Simulation summary

We ran r²SCAN+D4 on ScOI (P4/nmm) and found that its total magnetic moment per atom is 0.0 Bohr magnetons per atom.